Formula; Case; Method; Remark; Result
bare amorphous HfO2 substrate; tricarbonyl(trimethylenemethane)ruthenium adsorbed, 1.19 nm² cell; transition-state theory on r2SCAN+rVV10; "one patch of a glass that a learned potential made; the adsorbed molecule has a nearly broken bond"; "Arrhenius activation energy for molecular desorption (250 °C) 1.19 eV; log10(ν_des / s⁻¹) for desorption of the intact molecule at 250 °C 18.6; log10 of the molecular desorption rate constant in s⁻¹ at 150 °C 4.4; log10 of the molecular desorption rate constant in s⁻¹ at 250 °C 7.1; log10 of the molecular desorption rate constant in s⁻¹ at 350 °C 8.9; log10 of the molecular desorption rate constant in s⁻¹ at 450 °C 10.2"
clean (0001) facet of Ru; "bis(ethylcyclopentadienyl)ruthenium adsorbed on a full inhibitor layer of (tert-butyl)(dimethylamino)dimethylsilane (bound by SiMe2(tBu)(NMe2) → SiC8H20N* + ½ H2; 1.9 per nm²), less one molecule per cell,, 1.57 nm² cell"; transition-state theory on rev-vdW-DF2//r2SCAN+rVV10; "not checked against measurements; the inhibitors move aside, over an unknown barrier; with estimated vibrations"; "Arrhenius activation energy for molecular desorption (250 °C) 1.66 eV; log10 of the molecular desorption rate constant in s⁻¹ at 150 °C -1.3; log10 of the molecular desorption rate constant in s⁻¹ at 250 °C 2.5; log10 of the molecular desorption rate constant in s⁻¹ at 350 °C 5.1"